Computed values

1. ordered Hg<sub>0.25</sub>Zn<sub>0.75</sub>S<sub>0.875</sub>Se<sub>0.125</sub> (space group P3m1), -2% equibiaxial strain in (11-20): PBE directional harmonic mean hole mass ⟨1/m<sub>h</sub>*⟩⁻¹ 0.503 m₀, strain energy per atom 6.524 meV/atom, mean biaxial stress (tension positive) -2.167 GPa
2. ordered MoS<sub>1.5</sub>Se<sub>0.5</sub>, 2D form, both in-plane lattice constants changed by +1%: PBE directional harmonic mean hole mass ⟨1/m<sub>h</sub>*⟩⁻¹ 2.695 m₀, strain energy per atom 2.517 meV/atom, mean in-plane 2D stress (positive = tensile) 1.493 N/m
3. ordered Sn<sub>0.5</sub>Ge<sub>0.5</sub>Se<sub>0.25</sub>Te<sub>0.75</sub> (space group Cm): PBE (remark: doubtful: the gap is so narrow that the bands may be inverted) directional harmonic mean hole mass ⟨1/m<sub>h</sub>*⟩⁻¹ 0.313 m₀
4. Sn6C5Ge (space group R3): PBEsol (remark: doubtful: the gap is so narrow that the bands may be inverted) directional harmonic mean hole mass ⟨1/m<sub>h</sub>*⟩⁻¹ 0.142 m₀
5. ordered SnHf<sub>0.5</sub>Zr<sub>0.5</sub>O<sub>3</sub> (space group P4/mmm): RPBE (remark: doubtful) directional harmonic mean hole mass ⟨1/m<sub>h</sub>*⟩⁻¹ 0.427 m₀
6. ordered LiTa<sub>0.5</sub>Nb<sub>0.5</sub>O<sub>3</sub> (space group C2/c): PBEsol (remark: doubtful) directional harmonic mean hole mass ⟨1/m<sub>h</sub>*⟩⁻¹ 1.484 m₀
7. matlockite-type BaFI (space group P4/nmm), +1.6% [100] uniaxial strain: mBJ (remark: doubtful) directional harmonic mean hole mass ⟨1/m<sub>h</sub>*⟩⁻¹ 1.181 m₀
8. CdZn2Te3 (space group Cm), Cm order with 44% unlike pairs: PBE directional harmonic mean hole mass ⟨1/m<sub>h</sub>*⟩⁻¹ 0.184 m₀
9. Mo<sub>2</sub>WS<sub>6</sub> (space group Cm): PBE+D3(BJ) directional harmonic mean hole mass ⟨1/m<sub>h</sub>*⟩⁻¹ 0.759 m₀
10. B1 strontium sulphide: GLLB-SC directional harmonic mean hole mass ⟨1/m<sub>h</sub>*⟩⁻¹ 0.670 m₀
11. TlO<sub>4</sub>Cl (space group F-43m), +2.25% equibiaxial strain in (110): r2SCAN (remark: doubtful) directional harmonic mean hole mass ⟨1/m<sub>h</sub>*⟩⁻¹ 3.391 m₀
12. HfZn<sub>2</sub>SiO<sub>6</sub> (space group R3): PBEsol directional harmonic mean hole mass ⟨1/m<sub>h</sub>*⟩⁻¹ 1.262 m₀
13. MnZnBr4 (space group P2/m): LDA (remark: doubtful) directional harmonic mean hole mass ⟨1/m<sub>h</sub>*⟩⁻¹ 1.147 m₀
14. MoS2, sheet, -1.5% uniaxial strain along a shortest lattice vector: r2SCAN (remark: doubtful) directional harmonic mean hole mass ⟨1/m<sub>h</sub>*⟩⁻¹ 3.014 m₀
15. ordered Cd<sub>0.25</sub>Hg<sub>0.25</sub>Zn<sub>0.5</sub>S (space group P3m1), +2% equibiaxial strain in (0001): PBEsol directional harmonic mean hole mass ⟨1/m<sub>h</sub>*⟩⁻¹ 0.370 m₀, strain energy per atom 5.499 meV/atom, mean biaxial stress (tension positive) 2.090 GPa
16. ordered W<sub>0.75</sub>Mo<sub>0.25</sub>Se<sub>2</sub> (space group Imm2): PBE+D3(BJ) directional harmonic mean hole mass ⟨1/m<sub>h</sub>*⟩⁻¹ 0.862 m₀
17. ZnYbS<sub>2</sub> (space group R-3m): PBE (remark: 4f levels left out) directional harmonic mean hole mass ⟨1/m<sub>h</sub>*⟩⁻¹ 0.511 m₀
18. β-quartz germania, at a pressure of 8 GPa: PBEsol (remark: doubtful) directional harmonic mean hole mass ⟨1/m<sub>h</sub>*⟩⁻¹ 2.598 m₀
19. MgZn5O6 (space group C222), -3% uniaxial strain along [001]: r²SCAN+rVV10 directional harmonic mean hole mass ⟨1/m<sub>h</sub>*⟩⁻¹ 0.640 m₀
20. In<sub>2</sub>Sc<sub>5</sub>N<sub>7</sub> (space group Immm): PBEsol directional harmonic mean hole mass ⟨1/m<sub>h</sub>*⟩⁻¹ 0.488 m₀
21. ZrGeO<sub>4</sub> (zirconium germanate) (space group P4/nbm): PBE (remark: doubtful) directional harmonic mean hole mass ⟨1/m<sub>h</sub>*⟩⁻¹ 2.201 m₀
22. AgNa<sub>3</sub>H<sub>4</sub>O<sub>4</sub> (space group Cm): PBEsol (remark: doubtful) directional harmonic mean hole mass ⟨1/m<sub>h</sub>*⟩⁻¹ 2.696 m₀
23. ordered Ga<sub>0.75</sub>Al<sub>0.25</sub>N (space group Pm): LDA directional harmonic mean hole mass ⟨1/m<sub>h</sub>*⟩⁻¹ 0.507 m₀
24. SnGaScMgN<sub>4</sub> (space group Pm): LDA directional harmonic mean hole mass ⟨1/m<sub>h</sub>*⟩⁻¹ 0.716 m₀